Crystal	Space group	Case	Theory	Remark	Mean phonon-defect scattering rate at 2 THz (force-constant perturbation only) [ns⁻¹]	Mean phonon-defect scattering rate at 3 THz (force-constant perturbation only) [ns⁻¹]	Mean phonon-defect scattering rate at 4 THz (force-constant perturbation only) [ns⁻¹]	Mean phonon-defect scattering rate at 6 THz (force-constant perturbation only) [ns⁻¹]	Mean phonon-defect scattering rate at 8 THz (force-constant perturbation only) [ns⁻¹]	Mean phonon-defect scattering rate at 12 THz (force-constant perturbation only) [ns⁻¹]
3C-carborundum	F-43m, no. 216	substitutional Cl impurity at the C site, 1E20 defects/cc, defect charge +3, free-carrier scattering off	r²SCAN + T-matrix and Boltzmann transport	this method missed its lab check on dopants that give free carriers; the defect's scattering is probably a little low	0.11	0.65	2.5	29	150	90